- diffusion of phosphorus along the Σ3 (112)[11̄0] symmetrical tilt grain boundary in face-centered cubic iridium: RPBE (remark: the same calculation in r2SCAN missed its lab check) total activation energy for diffusion along [11̄0] 1.07 eV, total activation energy for diffusion along [111̄] 2.44 eV, minimum activation energy over directions, referenced to bulk diffusion -0.99 eV, activation energy of the triple product sδD_gb minus that of bulk diffusion (easiest direction) -2.25 eV
- Ru diffusion along the Σ5 (310)[001] symmetric tilt grain boundary in fcc Rh: RPBE (remark: the same calculation in r2SCAN missed its lab check) total activation energy for diffusion along [001] 1.35 eV
- Ga diffusion in bulk Ru: DFT (PBEsol) (remark: the same calculation in r2SCAN missed its lab check) activation energy for diffusion (including any defect formation energy) 4.94 eV
- bulk diffusion of W in Mo: r2SCAN meta-GGA (remark: this method missed its lab check) activation energy for diffusion (including any defect formation energy) 4.71 eV